Calculated properties

formula  symmetry  case  method  result
scheelite-type VErO4  -  interstitial Cl atom  the study of a defect (r2SCAN, against HSE06's band edges)  defect formation energy at mid-gap under the most favorable growth conditions 5.42 eV; formation energy of the interstitial with the Fermi level at midgap, referenced to the pure element 4.22 eV
ferroelectric Ta2Bi2SrO9  -  Bi-site Fe  the study of a defect (r2SCAN, against HSE06's band edges)  defect formation energy at mid-gap under the most favorable growth conditions 1.63 eV
Ga7InAs8  No. 216  interstitial Li atom  the study of a defect (r2SCAN, against HSE06's band edges)  defect formation energy at mid-gap under the most favorable growth conditions 0.36 eV; formation energy of the interstitial with the Fermi level at midgap, referenced to the pure element -0.56 eV
ZnCu2SiTe2S2  No. 5  Si-site Ni  the study of a defect (r2SCAN, against HSE06's band edges)  defect formation energy at mid-gap under the most favorable growth conditions 1.30 eV